Simulation summary

When GeTe (R3m) (polar rhombohedral structure, in shear on (10-11) along [-12-10], other stresses relaxed) is calculated with r²SCAN, the distance between the Ge-Te neighbours that the load stretches most (at 0% shear strain) is 2.817 Å, the distance between the Ge-Te neighbours that the load stretches most (at 1.4% shear strain) is 2.828 Å, the distance between the Ge-Te neighbours that the load stretches most (at 2.4% shear strain) is 2.838 Å, the distance between the Ge-Te neighbours that the load stretches most (at 3% shear strain) is 2.843 Å, the distance between the Ge-Te neighbours that the load stretches most (at 3.5% shear strain) is 2.847 Å and the distance between the Ge-Te neighbours that the load stretches most (at 4.4% shear strain) is 2.856 Å.